At the r2SCAN meta-GGA level, the (001) face of BaCuSi in P2<sub>1</sub>3, cubic (9.8 Å thick film) shows a γ<sub>surf</sub> of 0.76 J/m².

According to GGA-PBEsol, Br<sub>2</sub>Cl<sub>2</sub>Li<sub>2</sub>Mn in Pmm2, orthorhombic has a shear modulus (VRH average) of 14.17 GPa, a Hill-averaged Young's modulus of 35.49 GPa, a largest local magnetic moment (spin contribution) of 4.430 μB, a ν<sub>H</sub> of 0.253, a speed of sound (longitudinal, polycrystalline) of 3.556 km s⁻¹ and a transverse elastic wave velocity in the polycrystal of 2.046 km s⁻¹.

According to sX-LDA, the (010) face of InSb<sub>2</sub>Se in P-1, triclinic (7.0 Å thick film) has a theoretical direct gap E<sub>g</sub>,dir of 1.236 eV.

At the r2SCAN+SOC level, the (001) surface of V3Ru in Cmcm (10.4 Å film) shows a γ<sub>surf</sub> of 3.07 J/m².

At the GGA-PBEsol level, a Mg dopant on an In site (next to 1 As and 3 Sb) in AlAsInSb in P3m1, trigonal (1 of 8 replaced) (remark: doubtful: the moment doesn't fit the electron count, so bands are partly filled on this k-mesh) shows a M<sub>tot</sub> per cell of 0.545 μB and a largest local magnetic moment (spin contribution) of 0.061 μB.

According to GGA-PBEsol, the (100) surface of CaRhCoP2 in I-4m2 (3.9 Å film) has a mean distance to the closest neighbouring atom of 2.334 Å, a slab thickness between the outermost nuclei of 2.319 Å and a smallest interatomic separation of 2.171 Å.

According to DFT-LDA, the (010) surface of PdIrTe3 in Cmc21 (10.4 Å film) (remark: doubtful: it includes the strain energy of another functional's geometry) has a γ<sub>surf</sub> of 0.90 J/m².

At the r2SCAN meta-GGA level, Se<sub>2</sub>TeZn<sub>3</sub> in Cc, monoclinic shows a formation energy per atom of -0.74 eV/atom.

At the r2SCAN meta-GGA level, a Sb dopant on a Se site in AsCu<sub>3</sub>Se<sub>4</sub> in I-42m, tetragonal (1 of 16 replaced) shows a lattice constant a of 5.578 Å, a lattice constant c of 11.14 Å, an average distance from the dopant site to its 4 nearest neighbors of 2.550 Å and a volumetric strain based on volume per atom of 1.158 %.

According to BEEF-vdW, a Pb dopant on a vanadium site in A15 GeV<sub>3</sub> (1 of 24 replaced) has an average DOS within approximately ±0.4 eV of the Fermi level of 0.982 states/eV per atom.

At the rVV10 level, a Sn dopant on a Nb site in BrI<sub>2</sub>NbO in C2, monoclinic (Sn doping level: 16.7%) (remark: doubtful) shows a M<sub>tot</sub> per cell of 0.310 μB and a largest local magnetic moment (spin contribution) of 0.035 μB.

At the HSE06 hybrid DFT level, the (001) face of Ca<sub>2</sub>Pd<sub>6</sub>Sb in C2/m, monoclinic (12.1 Å thick film) shows a theoretical band-gap energy of 0.00 eV.

At the HSE06 hybrid DFT level, a 2D sheet of tungsten ditelluride in P-6m2, hexagonal (2 monolayers) shows an ionisation energy of 4.96 eV.

At the GGA-PBEsol level, a Fe dopant on a Co site in Heusler AlCo<sub>2</sub>Ti (1 of 16 replaced) shows a ΔE<sub>sub</sub> of 0.14 eV.

According to HSE06 hybrid DFT, a Ge dopant on a Ga site in AgGaZn in P3m1, trigonal (1 of 9 replaced) (remark: doubtful) has a ΔE<sub>sub</sub> of 0.48 eV.

At the GGA-PBEsol level, Al<sub>4</sub>Co<sub>8</sub>NbTa<sub>3</sub> in Pm-3m, cubic shows a formation energy per atom of -0.47 eV/atom.

At the r2SCAN meta-GGA level, a neutral Ni-on-Ir antisite in CuIrNiS<sub>4</sub> in Imma, orthorhombic (supercell size: 28 atoms) shows an average DOS within approximately ±0.4 eV of the Fermi level of 0.451 states/eV per atom.

At the DFT-LDA level, the (100) surface of Al2SSe2 in Imm2 (11.4 Å film) shows an ionisation energy of 6.49 eV.

According to HSE06 hybrid DFT, the (0001) face of Bi<sub>2</sub>Hg in P-3m1, trigonal (10.7 Å thick film) has a WF of 4.32 eV.

According to r2SCAN+D3(BJ)-ATM, a neutral vacancy on the Ca sublattice in CaCu<sub>4</sub>Mg<sub>2</sub> in I4/mmm, tetragonal (28-atom host supercell, chemical potentials taken from the elemental phases) has a ΔE<sub>f</sub> of 2.96 eV.

At the r2SCAN meta-GGA level, the (110) face of Au<sub>2</sub>Y<sub>3</sub>Zn in P4/mmm, tetragonal (12.6 Å thick film) shows a WF of 3.44 eV.

At the r2SCAN meta-GGA level, the (010) face of Al<sub>2</sub>GaP<sub>3</sub> in Cmc2<sub>1</sub>, orthorhombic (10.0 Å thick film) shows an ionisation energy of 5.75 eV.

At the HSE06 hybrid DFT level, a Be dopant on an Ag site in chalcopyrite silver aluminum telluride (1 of 10 replaced) (remark: doubtful: it includes the strain energy of another functional's geometry) shows a ΔE<sub>sub</sub> of 1.78 eV.

According to GGA-PBEsol, AlCa<sub>2</sub>CuZn<sub>2</sub> in Cmcm, orthorhombic has an average DOS within approximately ±0.4 eV of the Fermi level of 0.470 states/eV per atom, a shear modulus (VRH average) of 36.86 GPa, a Hill-averaged Young's modulus of 91.98 GPa, a highest zone-center phonon frequency of the computed cell of 267.9 1/cm, a ν<sub>H</sub> of 0.248 and a speed of sound (longitudinal, polycrystalline) of 4.973 km s⁻¹.